Simulation summary

| crystal | space group | theory | result |
|---|---|---|---|
| thallium bismuth plutonium sulfide (Tl2BiPuS4) | P2/m | r²SCAN+rVV10 | Pu-projected spin moment magnitude from a calculation with spin-orbit coupling 4.51 μB |
| potassium neptunium sulfide (KNpS2) | R-3m | r²SCAN+rVV10 | Np-projected spin moment magnitude from a calculation with spin-orbit coupling 3.53 μB; net spin moment with SOC 3.88 μB per formula unit |
| lead manganese iodide (PbMn2I6) | C2/m | r²SCAN+U+rVV10 | Mn-projected spin moment magnitude from a calculation with spin-orbit coupling 4.64 μB |
| AmBr2 | Pnma | r²SCAN+rVV10 | Am-projected spin moment magnitude from a calculation with spin-orbit coupling 6.47 μB; net spin moment with SOC 6.87 μB per formula unit |
| AgCoTeO6 | Cc | r²SCAN+U | Ag-projected spin moment magnitude from a calculation with spin-orbit coupling 0.42 μB; Co-projected spin moment magnitude from a calculation with spin-orbit coupling 0.90 μB |
| NaBaFeCmO6 | F-43m | r²SCAN+U | Fe-projected spin moment magnitude from a calculation with spin-orbit coupling 3.68 μB; abs(ms) on Cm (SOC) 4.60 μB; net spin moment with SOC 8.85 μB per formula unit |
| Mn3Ir | P4/mmm | r2SCAN | Mn-projected spin moment magnitude from a calculation with spin-orbit coupling 3.75 μB; Ir-projected spin moment magnitude from a calculation with spin-orbit coupling 0.53 μB; net spin moment with SOC 4.43 μB per formula unit |
| Tl2AgPdF6 | I4/m | r2SCAN | Pd-projected spin moment magnitude from a calculation with spin-orbit coupling 0.81 μB; net spin moment with SOC 1.00 μB per formula unit |
| FeIrPt6 intermetallic | I4/mmm | r2SCAN | Fe-projected spin moment magnitude from a calculation with spin-orbit coupling 3.51 μB |
| lanthanum tin antimonide (La5Sn2Sb) | I4/mcm | r2SCAN | La-projected spin moment magnitude from a calculation with spin-orbit coupling 0.31 μB; net spin moment with SOC 3.66 μB per formula unit |
| sodium lithium neptunium bromide (NaLi2NpBr8) | P-1 | r²SCAN+U | Np-projected spin moment magnitude from a calculation with spin-orbit coupling 2.37 μB |
| Ba3InIrO9Ru | P6_3mc | r2SCAN | Ru-projected spin moment magnitude from a calculation with spin-orbit coupling 1.19 μB |